DFT results

Task: estimate the r²SCAN+rVV10 result for a C atom (in C9H17HfN2O3; bonded to H, 2 C and Hf; C-C 1.38 to 1.42 Å, C-Hf 2.52 Å) of the adsorbed product of the step O-Hf(C5H5)(NMe2)2* + O3 → O-Hf(NMe2)2(C5H5O3)* (earlier: HfCp(NMe2)3 binds at O-H and loses NMe2 as HNMe2) on hydroxylated monoclinic HfO2(-111), with 2.3 terminal OH and 2.3 bridging OH per nm² (coverage 0.76 per nm²) (remark: the product may have lower forms).
Answer: C–H bond length 1.09 Å and height h above the top non-H atom of the adsorbate-free slab 3.2 Å

Task: estimate the transition-state theory on r²SCAN+rVV10 result for the reaction [C5H4N]* + Ru(EtCp)2 → EtCp* + [C5H4N]Ru(EtCp)* (Ru(EtCp)2 = bis(ethylcyclopentadienyl)ruthenium) at a full inhibitor layer of pyridine (bound by pyridine → C5H4N* + ½ H2; 4.5 per nm²) on TiN(100) (clean surface) (1.78 nm² cell, gas at 10 Pa) (remark: not checked against measurements; from a constrained structure, not a true saddle; with estimated vibrations).
Answer: Arrhenius activation energy referenced to the adsorbed state at 250 °C 8.24 eV, log10 A (s⁻¹), reaction from the adsorbed state, 250 °C 13.5, log10 of the rate constant from the adsorbed state in s⁻¹ at 250 °C -65.9 and log10 of the reaction probability at 250 °C -78.5

Task: estimate the PBEsol ΔSCF on r²SCAN+rVV10 geometries result for a C atom (in C2H7NSi; bonded to 3 H and N; one of 2 alike) of the adsorbed product of the step O-H* + O-SiH(NMe2)2* → (O)2SiH(NMe2)* + HNMe2 (earlier: SiH(NMe2)3 binds at O-H and loses NMe2 as HNMe2) on OH-terminated amorphous SiO2 (4.1 OH nm⁻²) (coverage 0.69 per nm²) (remark: not checked against measurements; one small patch, and a learned potential made the glass; the surface is metastable, as it has a lower form; the product may have lower forms).
Answer: C 1s core-level shift relative to C bonded to 3 H and N in gas-phase SiH(NMe2)3 0.29 eV

Task: estimate the DD-PBE0 on HSE06 geometries result for N(O) in monoclinic ZnGaInO4 [No. 10] (Ga and Zn ordered in rows, charge +1, spin 1, on the O site with 2 Ga and 2 Zn at a mean 1.99 Å, about Cs symmetry, nucleus: O with 1 Zn at 1.97 Å and 3 In at 2.17 to 2.18 Å, 2.84 Å from the atom with the most spin, mean of 2 alike) (remark: this charge is never the stable one).
Answer: ¹⁷O Fermi contact term -9.31 MHz, ¹⁷O anisotropic hfi parameter (A∥ − a)/2 -6.63 MHz, quadrupolar coupling constant χ of oxygen-17 -1.17 MHz and net unpaired spin inside the atomic Voronoi polyhedron 0.076 electrons